{"formula": "hexagonal Ge₂Mo₃SiTi₃", "sg": "P6̄2m, No. 189", "xc": "HISS", "calculated bandgap energy [eV]": 0.00}
{"formula": "Mo2N", "sg": "R-3m", "xc": "PBEsol", "basal-plane resistivity scaling figure of merit (ρ0λ) [10⁻¹⁶ Ω m²]": 8.615, "c-axis resistivity–mean free path product [10⁻¹⁶ Ω m²]": 12.21}
{"formula": "cubic HfIn₆", "sg": "Fm3̄m, No. 225", "xc": "WC", "E_f [eV atom⁻¹]": -0.06}
{"formula": "orthorhombic AlO (aluminum monoxide)", "sg": "Immm, No. 71", "xc": "PET-OMat-S (machine-learned potential)", "mean atomic volume [Å3/atom]": 13.0}